free-standing (011)-oriented film of polar orthorhombic HfO2 (Pmn21, 5 cation layers thick), indexed on a 3.4 × 5.1 × 3.8 Å cell, with 2 × (O replaced by NH) on each face per 43 Å² cell
functional: one-shot HSE06 on r²SCAN+rVV10 orbitals and geometries
remark: not checked against measurements; includes the effect of the field from its faces' net charge; it may have no barrier to the lower form; rough, as the bare film leaves this phase; only metastable
reaction energy ΔE per replacement of O with NH on the pristine film, consuming NH3 and releasing H2O (negative if favourable): 2.023 eV